DFT results

Calculations on SrCa5Sb3At3 (Cm, monoclinic) (P = 6 GPa) with DD-r²SCANH+SOC yield a calculated E_gap of 1.5 eV.

With HSE06, we obtain for Rb2VF4 (I4/mmm) (-0.5% biaxial strain in the (001) plane) a calculated E_gap of 3.2 eV.

Calculations on Ba4PtP (P2/m, monoclinic) (under biaxial strain of +1% in the (010) plane, other dimensions fixed) with r²SCAN yield an average nearest-neighbour interatomic distance of 3.147 Å, a minimum first-shell distance around P of 3.163 Å and a longest P bond length in the first coordination shell of 3.180 Å.

Calculations on InAl3P4 (Pmm2) (on the lattice of InAl3As4) with HSE06 (remark: without LO-TO splitting) yield an ω_max(Γ) of 391 cm-1.

With GGA-PBEsol, we obtain for Y3PdAg2 (P-3m1, trigonal) (in the unit cell of Y3PdZn2) (remark: without LO-TO splitting) an ω_max(Γ) of 164 cm-1.

Calculations on Ca4Cu4SbAs3 (I4mm, tetragonal) with OFR2 yield a N(E) within ~0.4 eV of EF of 0.107 states/eV per atom.

With r²SCAN+D3(BJ)-ATM, we obtain for K2PdF3Cl (Amm2, orthorhombic) (remark: without LO-TO splitting) an ω_max(Γ) of 518 cm-1.

Calculations on Cd2HgBe2Se5 (R3m, rhombohedral) with HSE06 yield an E_f of -0.6 eV atom⁻¹.

With GGA-PBEsol, we obtain for CdInAlO4 (Imma, orthorhombic) (remark: doubtful) a hole effective mass (harmonic mean over directions) of 1.434 mₑ.

With r²SCAN, we obtain for Fr6S2IBr (P-6m2, hexagonal) (remark: without LO-TO splitting) an ω_max(Γ) of 218 cm-1.

Calculations on ScAlF6 (R-3, rhombohedral) with sX-LDA yield a calculated E_gap of 9.9 eV.

Calculations on FeIn (Cmmm, orthorhombic) with HSE06 yield a N(E) within ~0.4 eV of EF of 0.342 states/eV per atom, a spin polarisation in the vicinity of the Fermi level of -31.13 % and a maximum local spin moment of 2.929 μ_B.